HSE06 run on Sn3Ge3Cl16 [P1], +3% uniaxial strain along [100] finished: calculated energy band gap = 2.4 eV
PBEsol run on RbMgCrCl6 [P312], spins alternating (0001) planes finished: magnetization M = 0.0 μB/atom